First-principles data

r2SCAN predicts that CuLiNa2O2 (I4/mmm) (remark: doubtful) has a harmonic average of the effective mass of holes over crystal directions of 2.710 m_e.

mBEEF gives Ag2Cd2In2TeSe5 (P1) (remark: doubtful) a harmonic average of the effective mass of holes over crystal directions of 0.169 m_e.

r2SCAN+rVV10 predicts that Br3NaSn (Cmc21) (remark: doubtful) has a harmonic average of the effective mass of holes over crystal directions of 1.258 m_e.

HSE06 gives As5Ga6Sb (Cm) a harmonic average of the effective mass of holes over crystal directions of 0.148 m_e and an enthalpy of mixing ΔH_mix from the R-3m end members GaSb and GaAs of 11.30 meV atom⁻¹.